Simulation summary

| formula | symmetry | functional | linear specific heat coefficient [mJ/(mol K²)] |
|---|---|---|---|
| Ag-Ga compound AgGa | R3̄m | PBEsol with the coupling to phonons | 2.71 |